Relaxed structures from a DFT study of interstitial H in amorphous In-Ga-Zn oxide (In:Ga:Zn = 10:1:1)

They can include metastable forms and reference structures, such as a clean host or a free molecule. Learned potentials proposed many of the starting structures, and made any amorphous part.

A periodic cell (Ga6HIn60O105Zn6, charge -1), relaxed in r2SCAN:
178
Lattice="13.4252 0 0 0 13.4252 0 0 0 13.4252" pbc="T T T"
O 11.485 12.552 0.119
O 12.345 3.938 0.233
O 5.799 0.374 0.289
In 10.369 3.265 0.324
In 0.375 2.402 0.499
O 0.901 6.419 0.451
O 1.899 0.473 0.706
In 8.974 6.029 0.706
O 9.844 1.379 0.929
O 3.273 9.35 0.863
In 2.754 7.249 0.959
O 11.006 6.816 1.076
In 3.928 13.297 1.214
In 6.261 2.343 1.392
In 12.878 5.447 1.509
O 0.954 11.034 1.476
In 7.181 12.699 1.533
In 3.02 3.657 1.551
O 3.852 5.521 1.551
O 10.377 9.891 1.554
O 4.204 2.041 1.722
O 9.337 4.291 1.822
In 5.874 5.869 1.832
In 12.387 10.424 1.783
In 5.333 9.893 1.861
In 11.129 0.157 2.001
O 12.987 1.307 2.114
O 1.034 3.77 2.082
O 5.358 12.013 2.34
O 7.842 6.453 2.566
O 5.463 7.79 2.597
O 9.009 12.526 2.561
O 7.085 1.056 2.739
O 6.323 4.016 2.721
In 0.931 13.14 2.654
O 7.261 9.859 2.773
In 2.285 10.091 2.814
O 2.249 7.829 2.918
O 2.821 12.267 2.886
O 12.39 12.183 2.977
In 10.947 7.505 3.088
O 12.446 8.927 3.213
In 9.241 10.547 3.156
O 12.752 6.284 3.326
Ga 7.346 8.093 3.298
In 8.574 4.701 3.726
O 4.196 9.877 3.731
In 0.288 2.747 3.802
O 11.805 3.539 3.806
O 9.268 8.534 3.803
In 8.607 0.769 4.019
O 1.723 1.273 3.962
O 10.678 0.729 4.068
In 3.904 7.826 4.329
In 0.532 7.871 4.294
Zn 5.286 4.005 4.373
In 4.288 11.963 4.431
O 10.03 6.069 4.549
O 1.309 9.785 4.6
O 4.484 5.828 4.868
O 10.159 11.167 4.926
O 8.913 2.839 4.965
O 3.642 3.318 5.04
O 4.619 0.58 5.081
Zn 10.908 2.436 5.096
O 0.758 4.336 5.084
In 12.176 5.193 5.076
O 6.992 7.704 5.113
In 11.644 12.54 5.05
Ga 3.063 1.568 5.232
O 6.961 4.673 5.34
O 0.173 12.495 5.471
O 2.179 7.212 5.605
In 2.554 5.071 5.671
O 12.791 7.047 5.844
In 9.015 7.832 5.755
O 8.063 13.266 5.762
O 5.717 11.438 5.899
O 2.894 11.858 6.081
O 12.238 1.547 6.285
Ga 7.891 3.466 6.438
In 5.897 6.281 6.417
O 4.614 8.187 6.371
In 6.285 9.486 6.426
In 1.087 10.773 6.376
In 6.167 0.216 6.461
O 8.307 9.668 6.547
In 9.011 11.57 6.639
O 11.164 4.274 6.662
O 2.077 1.54 6.814
In 0.393 0.367 7.084
O 12.72 9.72 7.053
O 6.838 2.172 7.231
O 10.335 7.562 7.224
Ga 12.144 8.032 7.204
O 10.844 12.305 7.515
O 8.614 4.669 7.627
In 2.802 7.821 7.571
In 3.975 11.274 7.72
O 2.693 5.544 7.752
In 12.035 2.874 7.915
O 6.952 7.408 7.912
O 0.313 4.078 7.958
O 2.326 9.827 8.001
In 10.47 5.654 8.076
O 5.678 4.86 8.182
O 0.426 12.02 8.202
O 5.244 12.99 8.191
Zn 12.056 11.026 8.335
O 5.688 10.158 8.402
In 1.882 2.857 8.458
O 8.224 12.153 8.519
O 12.357 6.999 8.757
H 10.31 9.8 8.825
O 3.806 2.389 8.904
O 0.174 1.568 8.968
In 5.927 2.851 9.02
O 10.679 1.707 9.052
In 0.657 5.718 9.057
In 7.555 5.734 9.1
O 4.179 7.386 9.243
Zn 6.513 11.801 9.226
In 9.8 13.236 9.187
In 4.017 5.291 9.444
O 1.511 7.569 9.484
In 5.991 8.46 9.596
O 3.212 11.941 9.632
In 4.031 0.411 9.728
O 11.041 4.273 9.65
O 9.421 6.586 9.794
In 1.364 11.031 9.807
In 9.704 8.732 10.064
O 12.727 10.251 10.075
O 7.635 3.785 10.155
O 5.825 1.264 10.332
O 2.138 4.44 10.254
In 9.503 2.902 10.424
In 12.332 1.286 10.604
In 13.178 8.231 10.604
O 6.437 6.455 10.745
O 7.69 9.061 10.741
O 11.258 12.884 10.722
O 8.725 0.848 10.849
O 4.809 4.005 10.927
In 3.1 8.147 10.902
O 13.226 5.984 11.098
In 11.064 5.745 11.173
O 4.725 9.391 11.151
O 6.32 11.888 11.155
O 2.961 1.071 11.375
Zn 3.244 2.961 11.425
O 11.227 7.839 11.379
O 1.552 9.428 11.392
O 9.975 10.271 11.787
O 0.857 12.039 11.768
In 6.877 0.615 11.929
O 10.864 2.194 11.879
In 6.582 4.421 11.915
In 12.039 11.284 11.901
O 0.238 1.411 12.124
Zn 7.362 7.449 12.058
Ga 4.995 10.934 12.115
In 1.476 5.332 12.179
In 7.955 10.675 12.182
Ga 1.647 0.21 12.294
O 3.109 6.678 12.318
O 9.659 4.805 12.4
In 10.005 0.242 12.539
O 7.094 2.677 12.938
O 3.6 11.844 12.92
O 2.16 3.516 13.014
In 1.87 10.592 13.097
O 8.23 12.596 13.058
O 8.705 7.923 13.248
O 12.591 9.689 13.162
In 10.661 8.706 13.273
O 6.864 5.809 13.418
O 6.245 10.368 13.423

A periodic cell (Ga6HIn60O105Zn6, charge -1), relaxed in HSE06:
178
Lattice="13.4252 0 0 0 13.4252 0 0 0 13.4252" pbc="T T T"
O 11.465 12.573 0.103
O 5.803 0.376 0.285
In 10.37 3.277 0.333
O 12.335 3.949 0.28
O 0.912 6.426 0.438
In 0.372 2.445 0.487
O 1.929 0.441 0.688
In 8.977 6.022 0.719
O 9.875 1.391 0.936
O 3.293 9.346 0.867
In 2.756 7.263 0.952
O 11.008 6.824 1.106
In 3.946 13.279 1.191
In 6.236 2.349 1.39
In 3.045 3.678 1.484
O 3.858 5.539 1.505
In 12.873 5.5 1.484
O 0.976 10.993 1.46
In 7.185 12.732 1.536
O 10.397 9.908 1.563
O 4.183 2.039 1.671
O 9.33 4.289 1.832
In 5.876 5.867 1.829
In 12.413 10.394 1.784
In 5.35 9.887 1.866
In 11.18 0.178 1.972
O 13.026 1.314 2.083
O 1.079 3.768 2.057
O 5.376 12.006 2.317
O 7.843 6.428 2.58
O 5.474 7.773 2.621
O 8.984 12.512 2.57
In 0.974 13.168 2.608
O 7.123 1.09 2.717
O 6.233 4.012 2.698
O 7.269 9.821 2.768
In 2.297 10.087 2.815
O 2.266 7.833 2.914
O 12.441 12.186 2.926
O 2.834 12.266 2.874
In 10.967 7.487 3.117
In 9.226 10.536 3.135
O 12.456 8.907 3.209
O 12.779 6.266 3.324
Ga 7.353 8.066 3.312
O 4.201 9.876 3.718
In 0.344 2.785 3.778
In 8.629 4.71 3.752
O 9.285 8.528 3.805
O 11.852 3.509 3.851
O 10.698 0.688 4.045
In 8.626 0.759 4.005
O 1.711 1.268 3.984
In 3.917 7.822 4.324
In 0.554 7.866 4.284
Zn 5.279 4 4.393
In 4.28 11.958 4.435
O 10.072 6.063 4.537
O 1.294 9.791 4.585
O 4.496 5.829 4.896
O 10.134 11.159 4.917
In 11.661 12.456 4.946
O 8.939 2.834 4.971
O 4.594 0.565 5.106
Zn 10.939 2.385 5.1
O 3.646 3.308 5.114
O 0.793 4.348 5.084
In 12.205 5.184 5.084
O 7.028 7.71 5.135
Ga 3.042 1.562 5.269
O 6.988 4.667 5.324
O 0.127 12.473 5.521
O 2.206 7.224 5.593
In 2.574 5.082 5.688
O 8.048 13.28 5.739
O 12.817 7.047 5.826
In 9.03 7.913 5.766
O 5.725 11.447 5.875
O 2.904 11.808 6.074
O 12.188 1.556 6.372
Ga 7.895 3.455 6.435
In 5.931 6.287 6.409
O 4.64 8.191 6.355
In 6.276 9.513 6.425
In 1.09 10.762 6.375
In 6.16 0.21 6.461
O 8.29 9.714 6.557
In 9.009 11.611 6.641
O 11.204 4.322 6.695
O 2.03 1.492 6.837
In 0.317 0.357 7.114
O 12.732 9.706 7.055
O 6.822 2.176 7.228
O 10.356 7.554 7.188
Ga 12.163 8.018 7.19
O 8.608 4.658 7.634
In 2.829 7.829 7.556
O 10.81 12.271 7.58
O 2.682 5.591 7.748
In 3.956 11.271 7.734
O 6.945 7.392 7.93
In 12.014 2.903 7.957
O 0.324 4.059 8.005
O 2.329 9.812 7.994
In 10.45 5.667 8.074
O 5.675 4.855 8.176
O 0.434 12.009 8.213
O 5.221 12.986 8.179
Zn 12.068 11.013 8.331
O 5.676 10.156 8.397
In 1.853 2.803 8.471
O 8.188 12.232 8.492
O 12.369 6.998 8.746
H 10.248 9.741 8.833
O 3.783 2.385 8.901
O 0.141 1.558 9.005
In 5.914 2.851 9.017
O 10.662 1.708 9.08
In 0.67 5.723 9.053
In 7.551 5.723 9.106
O 4.176 7.386 9.243
Zn 6.501 11.81 9.219
In 9.79 13.237 9.206
In 4.013 5.296 9.417
O 1.5 7.574 9.5
In 5.989 8.456 9.591
O 3.188 11.955 9.617
In 4.019 0.411 9.718
O 11.012 4.279 9.653
O 9.421 6.585 9.785
In 1.35 11.045 9.828
In 9.687 8.721 10.111
O 12.717 10.25 10.095
O 7.63 3.78 10.164
O 2.15 4.47 10.245
O 5.808 1.259 10.323
In 9.491 2.898 10.426
In 12.304 1.284 10.631
In 13.163 8.229 10.575
O 6.451 6.444 10.747
O 11.235 12.889 10.745
O 7.672 9.051 10.763
O 8.711 0.854 10.873
O 4.809 4.015 10.899
In 3.087 8.16 10.884
O 13.219 5.977 11.089
O 4.716 9.387 11.124
In 11.058 5.75 11.162
O 6.328 11.874 11.158
O 2.921 1.081 11.337
Zn 3.23 2.974 11.387
O 11.23 7.834 11.389
O 1.559 9.451 11.39
O 9.951 10.261 11.806
O 0.859 12.044 11.776
In 6.86 0.629 11.926
O 10.842 2.208 11.886
In 6.56 4.435 11.907
In 12.017 11.284 11.912
O 0.213 1.415 12.148
Zn 7.339 7.46 12.083
Ga 5.014 10.902 12.111
In 1.486 5.366 12.155
In 7.947 10.689 12.186
Ga 1.628 0.225 12.286
O 3.092 6.714 12.31
O 9.691 4.826 12.427
In 9.982 0.256 12.552
O 7.034 2.692 12.934
O 3.632 11.825 12.911
O 2.145 3.541 12.979
In 1.906 10.603 13.09
O 8.215 12.604 13.062
O 8.728 7.891 13.25
O 12.554 9.698 13.169
In 10.653 8.706 13.291
O 6.864 5.808 13.42
O 6.251 10.305 13.407

A periodic cell (Ga6In60O105Zn6), relaxed in r2SCAN:
177
Lattice="13.4252 0 0 0 13.4252 0 0 0 13.4252" pbc="T T T"
O 6.755 6.012 0.008
O 11.47 12.538 0.115
O 12.301 4.008 0.158
O 5.847 0.441 0.293
In 10.336 3.261 0.342
In 0.337 2.455 0.42
O 0.896 6.423 0.399
In 8.918 6.059 0.591
O 1.942 0.432 0.661
O 3.285 9.317 0.839
O 9.804 1.373 0.928
In 2.748 7.232 0.947
O 10.919 6.835 1.098
In 3.967 13.275 1.151
In 6.256 2.389 1.403
In 3.009 3.631 1.53
In 12.889 5.463 1.487
O 10.363 9.93 1.549
O 0.979 11.045 1.464
O 3.838 5.5 1.55
In 7.236 12.778 1.557
O 4.206 2.031 1.731
O 9.271 4.332 1.765
In 5.351 9.841 1.786
In 12.395 10.462 1.802
In 5.851 5.877 1.894
In 11.137 0.174 1.987
O 12.996 1.331 2.028
O 1.007 3.79 2.02
O 5.417 11.94 2.155
O 7.876 6.508 2.506
O 5.46 7.793 2.62
O 9.033 12.556 2.59
In 0.974 13.159 2.567
O 7.304 9.838 2.651
O 7.087 1.101 2.765
O 6.352 4.043 2.754
In 2.311 10.1 2.795
O 2.245 7.835 2.9
O 2.878 12.284 2.853
O 12.43 12.228 2.968
In 10.916 7.493 3.131
O 12.421 8.922 3.18
In 9.248 10.57 3.173
O 12.734 6.287 3.299
Ga 7.377 8.114 3.296
In 0.272 2.752 3.738
In 8.568 4.727 3.7
O 4.224 9.889 3.695
O 11.79 3.546 3.777
O 1.701 1.274 3.926
O 9.271 8.572 3.861
In 8.624 0.814 4.041
O 10.699 0.776 4.034
In 3.899 7.837 4.314
In 0.52 7.884 4.259
Zn 5.3 4 4.406
In 4.295 11.96 4.42
O 10.009 6.076 4.569
O 1.296 9.798 4.563
O 4.484 5.834 4.857
O 10.17 11.223 4.933
O 8.92 2.874 4.955
O 3.632 3.315 5.004
O 0.752 4.339 5.023
In 11.657 12.6 5.031
O 4.607 0.576 5.066
Zn 10.91 2.465 5.104
In 12.179 5.19 5.061
O 6.988 7.739 5.099
Ga 3.052 1.565 5.195
O 6.975 4.7 5.347
O 0.169 12.476 5.508
In 2.546 5.068 5.624
O 2.161 7.215 5.579
O 12.733 7.078 5.79
In 8.991 7.858 5.821
O 5.844 11.501 5.754
O 8.11 13.351 5.809
O 2.935 11.78 6.07
O 12.181 1.497 6.301
O 4.616 8.206 6.348
In 6.267 9.549 6.34
Ga 7.902 3.483 6.442
In 5.901 6.3 6.401
In 1.09 10.753 6.362
In 6.168 0.223 6.452
O 8.29 9.704 6.565
In 8.996 11.606 6.635
O 11.176 4.279 6.656
O 2.083 1.516 6.79
In 0.389 0.366 7.09
O 12.725 9.715 7.072
O 6.819 2.193 7.214
Ga 12.131 8.033 7.19
O 10.315 7.612 7.302
In 2.796 7.808 7.535
O 10.815 12.267 7.585
O 8.64 4.64 7.666
O 2.669 5.519 7.704
In 3.932 11.248 7.766
In 12.014 2.859 7.918
O 0.317 4.034 7.899
O 7.008 7.369 7.878
O 2.297 9.803 8.011
In 10.495 5.655 8.091
O 5.693 4.862 8.172
O 0.469 12.021 8.216
O 5.23 12.951 8.168
O 5.668 10.153 8.329
Zn 12.113 11.077 8.316
In 1.883 2.826 8.436
O 8.189 12.17 8.529
O 12.377 6.963 8.721
O 3.807 2.387 8.919
O 0.16 1.551 8.96
In 5.943 2.857 9.024
In 0.674 5.671 9
O 10.647 1.7 9.07
In 7.547 5.722 9.119
O 4.174 7.338 9.179
Zn 6.497 11.752 9.234
In 9.761 13.242 9.203
In 3.995 5.25 9.378
O 1.502 7.537 9.436
In 5.99 8.427 9.498
O 11.1 4.226 9.645
In 4.04 0.392 9.711
O 3.209 11.922 9.665
O 9.46 6.432 9.839
In 1.358 10.997 9.816
O 12.666 10.22 10.051
O 7.612 3.806 10.186
O 2.148 4.405 10.215
O 5.84 1.242 10.293
In 9.493 2.933 10.447
In 13.153 8.191 10.518
In 12.303 1.274 10.587
O 7.614 9.274 10.571
In 9.419 8.305 10.692
O 11.225 12.871 10.738
O 6.518 6.614 10.796
In 3.062 8.093 10.838
O 8.706 0.873 10.893
O 4.824 4.043 10.909
O 13.292 5.916 11.044
O 4.664 9.354 10.991
O 6.283 11.875 11.191
In 11.206 5.586 11.258
O 2.997 1.047 11.381
Zn 3.281 2.944 11.385
O 1.525 9.394 11.367
O 11.324 7.706 11.482
O 9.989 10.184 11.757
O 0.864 12.019 11.76
In 6.86 0.69 11.934
O 10.87 2.191 11.891
In 6.559 4.582 11.913
In 12.027 11.261 11.889
Ga 4.997 10.796 12.043
O 0.239 1.407 12.086
In 1.53 5.317 12.148
In 7.968 10.736 12.098
Ga 1.641 0.209 12.26
O 3.146 6.669 12.302
O 9.642 4.75 12.366
Zn 6.824 7.828 12.389
In 10.004 0.243 12.541
O 8.796 7.831 12.801
O 7.025 2.814 12.944
O 3.684 11.737 12.921
O 2.17 3.492 12.981
In 1.88 10.566 13.077
O 8.219 12.568 13.067
O 12.605 9.717 13.193
O 6.272 9.78 13.177
In 10.739 8.681 13.358

A periodic cell (Ga6HIn60O105Zn6, charge -1), relaxed in r2SCAN:
178
Lattice="13.4252 0 0 0 13.4252 0 0 0 13.4252" pbc="T T T"
O 6.356 10.464 0.021
O 6.91 5.756 0.055
O 5.749 0.36 0.197
In 10.48 3.299 0.209
O 11.551 12.311 0.225
O 2.062 0.587 0.319
O 12.489 3.697 0.492
In 0.52 2.12 0.696
In 8.999 6.032 0.696
O 0.865 6.032 0.839
O 3.335 9.334 0.833
O 10.95 6.835 0.949
O 10.167 1.36 0.954
In 2.598 7.226 0.987
In 6.149 2.304 1.231
In 3.866 13.292 1.163
O 1.032 11.054 1.341
In 7.179 12.685 1.424
In 3.048 3.717 1.516
O 3.869 5.57 1.498
In 12.476 10.502 1.507
O 10.53 9.678 1.573
O 4.155 2.026 1.746
O 9.371 4.215 1.746
In 5.864 5.91 1.834
In 5.441 9.858 1.886
In 11.345 0.082 2.056
In 12.988 4.955 2.061
O 1.189 3.447 2.327
O 5.389 12.024 2.326
O 13.257 1.031 2.425
O 7.282 1.15 2.459
O 9.058 12.441 2.457
O 6.188 3.95 2.672
O 7.886 6.309 2.672
O 5.58 7.769 2.723
In 2.328 10.048 2.681
In 11.176 7.8 2.761
O 7.369 9.717 2.805
O 2.299 7.825 2.942
O 12.87 8.93 2.863
O 2.814 12.312 2.876
In 9.284 10.466 3.036
O 12.281 11.932 3.086
In 8.197 4.303 3.421
In 0.9 12.888 3.423
O 12.535 6.353 3.526
Ga 7.509 7.974 3.451
O 4.232 9.905 3.682
In 8.721 0.755 3.793
O 12.072 3.651 3.758
O 9.464 8.342 3.833
O 10.765 0.643 4.157
In 0.429 2.57 4.154
In 3.984 7.849 4.318
Zn 5.235 3.936 4.439
In 0.605 7.952 4.372
In 4.334 11.984 4.413
O 1.386 9.902 4.502
O 1.79 1.105 4.583
O 8.943 2.803 4.81
Zn 11.002 2.509 4.941
O 4.581 5.807 4.861
O 0.971 4.388 5.048
O 10.015 10.782 4.986
In 11.518 12.248 5.12
O 4.752 0.571 5.153
O 6.991 4.62 5.237
In 12.506 5.234 5.33
O 7.238 7.858 5.287
O 7.959 13.145 5.339
O 3.736 3.266 5.389
O 0.11 12.469 5.38
O 2.332 7.267 5.561
Ga 3.249 1.495 5.659
In 2.7 5.121 5.78
In 9.341 8.593 5.97
O 5.657 11.389 5.96
O 2.853 11.952 6.022
O 12.636 1.78 6.077
O 13.245 7.01 6.114
Ga 7.948 3.445 6.33
O 10.586 7.03 6.287
In 1.126 10.742 6.342
O 11.118 4.125 6.441
In 6.05 6.333 6.37
O 4.67 8.141 6.383
In 6.332 0.182 6.508
In 6.257 9.474 6.547
In 8.882 11.757 6.566
O 12.789 9.646 6.706
In 0.506 0.353 7.011
O 8.196 9.904 7.013
O 6.901 2.181 7.145
Ga 12.072 8 7.208
O 10.823 12.306 7.238
O 2.373 1.255 7.361
O 8.573 4.618 7.569
In 2.802 7.839 7.585
In 3.951 11.349 7.673
O 2.575 5.675 7.806
In 11.991 2.821 7.855
In 10.405 5.604 7.853
O 0.27 4.044 7.994
O 6.914 7.489 7.979
O 10.643 9.151 8.05
O 2.362 9.848 7.954
O 0.315 11.967 8.047
O 5.716 4.934 8.123
Zn 11.923 10.795 8.093
O 7.852 12.8 8.094
O 5.139 13.1 8.122
O 5.609 10.224 8.494
O 12.133 6.715 8.613
In 1.727 2.804 8.824
O 3.833 2.925 8.8
O 0.007 1.501 8.931
O 10.59 1.56 8.921
In 5.966 2.872 8.895
In 0.568 5.778 9.051
In 7.531 5.76 9.064
Zn 6.48 11.917 9.138
In 9.677 13.063 9.227
O 4.132 7.339 9.299
In 3.808 0.631 9.376
In 3.94 5.157 9.356
O 10.916 4.174 9.498
O 9.403 6.622 9.532
O 1.332 7.663 9.511
H 9.462 11.27 9.533
O 3.089 12.092 9.518
In 5.942 8.473 9.637
In 1.3 11.064 9.688
In 9.713 8.836 9.848
O 12.69 10.248 9.977
O 7.556 3.792 10.1
In 9.392 2.802 10.241
O 5.562 1.378 10.308
O 1.941 4.467 10.323
In 12.206 1.345 10.587
O 7.748 9.091 10.659
O 8.623 0.822 10.773
O 2.449 1.418 10.765
O 6.513 6.469 10.786
In 10.965 5.788 10.911
In 3.041 8.108 10.902
In 13.188 8.352 10.895
O 11.196 12.962 10.868
O 4.66 4.238 11.124
O 6.372 11.879 11.08
O 13.097 6.058 11.153
O 11.11 7.873 11.192
O 4.746 9.308 11.253
O 1.63 9.557 11.324
Zn 3.187 3.093 11.487
O 0.842 12.099 11.629
In 6.781 0.639 11.796
O 10.697 2.226 11.798
O 10.02 10.268 11.769
In 12.061 11.289 11.788
In 6.545 4.478 11.889
Ga 1.526 0.355 11.999
Zn 7.44 7.498 12.024
In 8.015 10.724 12.074
Ga 5.084 10.908 12.103
O 0.011 1.401 12.205
In 1.17 5.241 12.338
O 9.728 4.901 12.366
O 2.665 6.762 12.37
In 10.041 0.219 12.6
O 7.031 2.674 12.826
O 3.715 11.877 12.841
O 12.621 9.532 12.894
In 1.996 10.72 12.993
O 8.252 12.639 12.997
O 2.096 3.475 13.07
In 10.61 8.641 13.126
O 8.611 7.997 13.333

A periodic cell (Ga6HIn60O105Zn6, charge -1), relaxed in HSE06:
178
Lattice="13.4252 0 0 0 13.4252 0 0 0 13.4252" pbc="T T T"
O 6.907 5.745 0.046
O 6.37 10.434 0.001
O 5.752 0.357 0.191
In 10.493 3.288 0.231
O 11.551 12.307 0.236
O 2.087 0.599 0.303
O 12.488 3.673 0.537
In 0.543 2.128 0.69
In 9.001 6.015 0.686
O 0.889 6.037 0.821
O 3.37 9.32 0.856
O 10.197 1.345 0.963
O 10.932 6.844 0.958
In 2.621 7.226 0.998
In 6.15 2.301 1.237
In 3.871 13.287 1.153
O 1.044 10.976 1.323
In 7.165 12.69 1.414
In 3.061 3.717 1.491
O 3.879 5.563 1.492
In 12.482 10.486 1.524
O 10.535 9.681 1.578
O 4.16 2.032 1.719
O 9.347 4.2 1.735
In 5.872 5.9 1.82
In 5.436 9.852 1.877
In 11.407 0.099 2.047
In 13.024 4.963 2.043
O 1.214 3.462 2.317
O 5.377 12.017 2.302
O 13.299 1.034 2.411
O 7.301 1.157 2.443
O 8.991 12.41 2.461
O 6.182 3.951 2.674
O 7.881 6.291 2.665
O 5.569 7.744 2.725
In 2.339 10.046 2.689
In 11.166 7.786 2.763
O 7.36 9.684 2.78
O 2.295 7.827 2.946
O 12.836 8.925 2.894
O 2.803 12.312 2.875
In 9.262 10.449 3.017
O 12.327 11.948 3.075
In 8.186 4.288 3.415
Ga 7.49 7.953 3.436
O 12.518 6.324 3.494
In 0.915 12.908 3.461
O 4.235 9.899 3.677
In 8.723 0.724 3.778
O 12.097 3.628 3.779
O 9.453 8.33 3.822
O 10.763 0.623 4.124
In 0.457 2.596 4.142
In 3.976 7.846 4.32
In 0.601 7.97 4.369
In 4.32 11.981 4.415
Zn 5.234 3.951 4.457
O 1.377 9.91 4.499
O 1.788 1.129 4.574
O 8.947 2.809 4.808
Zn 11.012 2.487 4.945
O 4.572 5.815 4.894
O 10.005 10.808 4.947
O 0.977 4.395 5.064
In 11.52 12.238 5.1
O 4.728 0.562 5.176
O 6.994 4.623 5.238
In 12.512 5.23 5.311
O 7.224 7.857 5.275
O 3.723 3.274 5.393
O 0.103 12.483 5.396
O 7.97 13.182 5.363
O 2.325 7.275 5.569
Ga 3.234 1.507 5.673
In 2.699 5.131 5.791
In 9.29 8.574 5.936
O 5.66 11.399 5.934
O 2.856 11.913 6.017
O 12.604 1.775 6.121
O 13.182 7.037 6.051
Ga 7.949 3.448 6.33
O 10.54 7.066 6.335
In 1.116 10.74 6.346
In 6.054 6.34 6.372
O 4.679 8.149 6.371
In 6.327 0.187 6.508
O 11.149 4.156 6.465
In 6.244 9.497 6.52
In 8.893 11.768 6.556
O 12.787 9.651 6.728
In 0.46 0.355 7.046
O 8.188 9.915 6.951
O 6.891 2.192 7.148
Ga 12.047 8.013 7.207
O 10.825 12.304 7.207
O 2.329 1.258 7.352
O 8.578 4.625 7.565
In 2.826 7.849 7.576
In 3.937 11.349 7.676
O 2.577 5.697 7.803
In 11.992 2.839 7.878
In 10.409 5.608 7.865
O 0.28 4.04 8.04
O 6.914 7.472 7.978
O 2.359 9.839 7.95
O 5.716 4.933 8.127
O 10.649 9.171 8.113
Zn 11.911 10.8 8.105
O 0.32 11.965 8.056
O 7.852 12.794 8.083
O 5.13 13.09 8.11
O 5.601 10.216 8.468
O 12.148 6.708 8.586
In 1.726 2.791 8.835
O 3.829 2.903 8.789
O 10.587 1.568 8.946
In 5.964 2.88 8.897
O 13.417 1.513 8.964
In 0.568 5.782 9.069
In 7.538 5.753 9.063
Zn 6.476 11.91 9.124
In 9.648 13.098 9.244
In 3.94 5.161 9.338
O 4.127 7.343 9.296
In 3.819 0.629 9.374
O 10.911 4.175 9.512
O 3.075 12.104 9.498
O 9.411 6.603 9.552
O 1.323 7.657 9.552
In 5.944 8.472 9.615
H 9.45 11.333 9.568
In 1.296 11.078 9.701
In 9.72 8.794 9.877
O 12.708 10.265 10.009
O 7.563 3.792 10.103
O 5.572 1.37 10.288
In 9.397 2.811 10.264
O 1.965 4.479 10.317
In 12.194 1.34 10.612
O 7.748 9.092 10.642
O 8.611 0.847 10.785
O 2.46 1.413 10.756
O 6.522 6.466 10.774
In 10.98 5.775 10.928
In 3.043 8.115 10.896
In 13.189 8.366 10.903
O 11.189 12.968 10.904
O 4.669 4.236 11.087
O 6.374 11.876 11.073
O 13.104 6.037 11.157
O 11.13 7.855 11.208
O 4.75 9.307 11.226
O 1.643 9.564 11.331
Zn 3.187 3.101 11.469
O 0.859 12.104 11.638
In 6.773 0.655 11.794
O 10.69 2.219 11.817
O 10.007 10.247 11.767
In 12.048 11.285 11.803
In 6.53 4.486 11.876
Ga 1.531 0.361 11.994
Zn 7.426 7.514 12.015
In 8.016 10.741 12.047
Ga 5.099 10.89 12.1
O 0.024 1.411 12.208
In 1.211 5.273 12.321
O 9.769 4.886 12.385
O 2.689 6.789 12.379
In 10.038 0.211 12.622
O 6.972 2.686 12.822
O 3.732 11.853 12.848
O 12.598 9.534 12.898
In 2.014 10.717 12.989
O 8.248 12.642 12.988
O 2.103 3.496 13.058
In 10.605 8.637 13.136
O 8.629 7.957 13.314
